{"compound": "Mo2AuC", "space_group": "P63/mmc", "method": "r²SCAN", "formation energy from the elements [eV atom⁻¹]": 0.01}
{"compound": "orthorhombic CoAsTe", "space_group": "Pmn2₁, no. 31", "method": "PBEsol", "remark": "without LO-TO splitting", "ω_max(Γ) [cm^-1]": 284}
{"compound": "monoclinic Bi₂InTe₄Cl", "space_group": "C2/m, no. 12", "method": "r²SCAN", "formation energy from the elements [eV atom⁻¹]": -0.42}
{"compound": "cubic MgScCu₄", "space_group": "F4̄3m, no. 216", "method": "LDA", "theoretical VBM–CBM gap [eV]": 0.00}
{"compound": "tetragonal BaAuIn₃", "space_group": "I4mm, no. 107", "system": "+2% biaxial strain in the (110) plane", "method": "PBEsol", "lowest zone-center optical phonon frequency (negative if imaginary) [cm^-1]": 44.65}
{"compound": "monoclinic GaBr₂I", "space_group": "C2/m, no. 12", "system": "at 4 GPa", "method": "HSE06+BSE", "E_b (lowest direct exciton) [eV]": 0.769, "lowest bright exciton energy [eV]": 3.129, "refractive index n at 589 nm with electron-hole interaction": 2.340}
{"compound": "trigonal La₃YAl₈", "space_group": "P3m1, no. 156", "method": "r²SCAN", "volumetric mass density [g/cm3]": 4.546, "mean nearest-neighbour (NN) spacing [angstrom]": 2.973, "a [angstrom]": 5.677, "lattice parameter c [angstrom]": 9.440, "average nearest-neighbor distance at the 16-coordinate La site [angstrom]": 3.389}
{"compound": "rhombohedral AgAl₄", "space_group": "R3̄m, no. 166", "system": "+2% uniaxial strain along [11-20]", "method": "EAM (force field)", "remark": "without LO-TO splitting", "ω_max(Γ) [cm^-1]": 289}